formula; case; functional; remark; P_ion (formal charges) [μC/cm²]
perovskite SrTiO3 with 2 Na for Sr and 2 Ta for Ti in 8 formula units; one quasi-random cell, stress-free, space group Cm, pseudocubic axes a ≤ b ≤ c; r2SCAN+rVV10; "not checked against measurements; the cell is polar, so this may be a frozen ferroelectric's response; omits the quantum motion that keeps real SrTiO3 non-polar; includes local shifts around the defects"; 14.1
perovskite SrZrO₃ containing 1 Sr vacancy and 2 interstitial H per 8 formula units; unstressed, most stable arrangement identified, Pm space group, pseudo-cubic notation with a ≤ b ≤ c; r2SCAN+rVV10; "not checked against measurements; the cell is polar, so this may be a frozen ferroelectric's response; includes local shifts around the defects"; 7.3
perovskite KTaO₃ with 4 K replaced by Na in a supercell of 8 formula units; one quasi-random cell, stress-free, space group Pmmm, pseudocubic axes a ≤ b ≤ c; LDA; "not checked against measurements; functionals give different space groups; the soft mode is very sensitive to the pseudopotentials; includes local shifts around the defects"; 0.0
perovskite-phase KNbO₃; (111) layer biaxially strained by -2%, R3m space group, pseudocubic axes a, b, c sorted from shortest to longest; LDA; "not checked against measurements; the cell is polar, so this may be a frozen ferroelectric's response"; 18.2
perovskite BaZrO3 with 1 Mg for Zr and 1 O vacancy in 8 formula units; lowest arrangement found, stress-free, space group Cm, pseudocubic axes a ≤ b ≤ c; LDA; "not checked against measurements; functionals disagree on whether it's polar; the cell is polar, so this may be a frozen ferroelectric's response; includes local shifts around the defects"; 5.1
perovskite-type CaTiO₃ co-doped on the Ti sublattice with 1 Mg and 2 Nb per 8 formula units; most favorable arrangement found, cell and ions relaxed, space group P1, referred to pseudo-cubic axes a ≤ b ≤ c; r2SCAN+rVV10; "not checked against measurements; the cell is polar, so this may be a frozen ferroelectric's response; includes local shifts around the defects"; 4.8